Calculated properties

At the r2SCAN+rVV10 level, the band of the Hf-N stretch of N bonded to two C and Hf (mixed with the N-C stretch of CH3 bonded to N; the lower in wavenumber of 2 such; one mode per cell) at the reacting site before the step O-H* + (O)2Hf(NEtMe)2* → (O)3Hf(NEtMe)* + HNEtMe (earlier: Hf(NEtMe)4 binds at O-H and loses NEtMe as HNEtMe, then the grafted group loses NEtMe as HNEtMe to another O-H) on amorphous SiO2 with a surface OH density of 4.1 nm⁻² (A_cell = 1.5 nm²) (remark: such values missed their lab check in r2SCAN+rVV10; one small patch, and a learned potential made the glass) shows a harmonic vibrational frequency of 540 cm-1 and a harmonic frequency ω of the deuterated analog (D for H) of 486 cm-1. At the PBEsol level, the band of the bend of GeH bonded to Ge and two Si (2 modes per cell) at the reacting site after the step SiH2* → SiH* + H* (bridging neighbouring atoms of two dimers in one row (Ge and Ge)) on Si(001)-(2×1) with its outermost layer of Ge, otherwise bare (A_cell = 2.4 nm²) (remark: the product may have lower forms) shows a harmonic vibrational frequency (intensity-weighted average) of 538 cm-1.